First-principles data

- rutile TiO2, Al–vacancy complex (Al(Ti)–Va(O)), charge +2, spin 1/2, about C1 symmetry, nucleus: Ti with 6 O at 1.87 to 2.18 Å, 2.18 Å from the atom with the most spin: r2SCAN on HSE06 geometries (remark: in a test radical the isotropic part was over 25% off the all-electron value) A_iso(⁴⁷Ti) 3.81 MHz, dipolar hyperfine constant T for ⁴⁷Ti (A∥ = a_iso + 2T) -0.19 MHz